DFT results

intermetallic Cd8La2LiZn (Pmm2, orthorhombic)
functional: MS-B86bl
remark: doubtful: it includes the strain energy of another functional's geometry
energy of mixing from Cd4LaZn and Cd4LaLi in the Pmma structure: 1.789 meV/atom